Simulation summary

Task: estimate the ωB97M-V on a saddle from the learned potential OrbMol-v2 result for the gas-phase reaction Rh[MeC(NMe)2](CO)2 + Br → Rh(CH3NC(CH3)NCH2)(CO)2 + HBr (Me-amd: N,N'-dimethylacetamidinate) (remark: not checked against measurements; DFT didn't confirm this saddle).
Answer: electronic energy of the doublet transition state relative to the separated reactants -23.5 kJ mol⁻¹

Task: estimate the PBE0-D3(BJ) on a saddle from the learned potential OrbMol-v2 result for the gas-phase silylation TaH3Cp2 + SiH4 → TaH2(SiH3)Cp2 + H2 (remark: not checked against measurements; DFT didn't confirm this saddle).
Answer: singlet TS electronic energy with respect to the isolated reactants 123.2 kJ mol⁻¹

Task: estimate the ωB97M-V on a saddle from the learned potential OrbMol-v2 result for the gas-phase conversion of RhH(CO)4 to Rh(PH2)(CO)4 via protonolysis by PH3 with release of H2 (remark: not checked against measurements; DFT didn't confirm this saddle).
Answer: singlet TS electronic energy with respect to the isolated reactants 327.1 kJ mol⁻¹

Task: estimate the PW6B95-D3(BJ) on a saddle from the learned potential OrbMol-v2 result for the gas-phase reaction Mo(N(CH3)2)4 + cyclo[NHSiH2NHSiH2] → Mo(NHSiH2NHSiH2N(CH3)2)(N(CH3)2)3 (second reactant: a molecular model of a silazane ring of two Si; surface modeled: silicon nitride) (remark: not checked against measurements; DFT didn't confirm this saddle; a structure keeps a stray imaginary mode).
Answer: saddle-point electronic energy relative to the reactant asymptote on the singlet PES (step 2 of 2) -56.2 kJ mol⁻¹

Q: What does r²SCAN-D4 on a saddle from the learned potential OrbMol-v2 give for the gas-phase conversion of Ir(NH2)F5 to Ir(NH2)2F4 via protonolysis by NH3 with release of HF (remark: not checked against measurements; DFT didn't confirm this saddle; strong spin-orbit coupling is left out)?
A: The transition-state electronic energy relative to the separated reactants (quartet path, step 1 of 2) is 95.9 kJ/mol and the transition-state electronic energy relative to the separated reactants (quartet path, step 2 of 2) is -3.2 kJ/mol.